DFT results

Calculations on the etch step (*Ge)(*GeH)Ge(OH)2 + HF(g) → (*GeH)GeF(OH)2 + *GeH (HF breaking the Ge-Ge back bond; once the site has reacted with 1 H2O) on Ge(110), with one H on each top Ge atom (1.36 nm² cell) with r²SCAN+rVV10 yield an equilibrium length of the product's new Ge-F bond of 1.76 Å and an equilibrium length of the product's new Ge-H bond of 1.53 Å.

With r²SCAN+rVV10, we obtain for the etch step F(g) → F (on the site's own Ge), with the surface's Ge-F parted, and Si-F formed (the first reaction of F• near the Ge-Si back bond of (*Si)GeF3; once the site has reacted with 2 F2) on F-terminated Si<sub>0.5</sub>Ge<sub>0.5</sub>(100)-(2×1) surface with one F per dimer atom (at a site where one Ge atom starts bonded to F at 1.70, F at 1.74, F at 1.75, Si at 2.38 Å, 1.22 nm² cell) (remark: its electronic state is in doubt; one random arrangement of the alloy) a d_Ge-F (new bond, product) of 1.70 Å.